Simulation summary

* one Ar atom on free-standing pristine monolayer 1H-MoS2, at the transition state for passing through: HSE06-D3(BJ) on r2SCAN+rVV10 geometries calculated gap between the highest occupied and lowest unoccupied states at Γ for a sheet supercell of 81 atoms 1.04 eV